DFT results

Within GGA-PBE, the (11-20) TaGe2Sb surface (R3m) (d_slab = 5.5 Å) (remark: doubtful: it includes the strain energy of another functional's geometry) is found to have a surface energy per unit area of 0.61 J/m². NbW (Cmmm) was studied in PET-OMat-S (machine-learned potential), where its average volume per atom equals 17.1 Å^3/atom.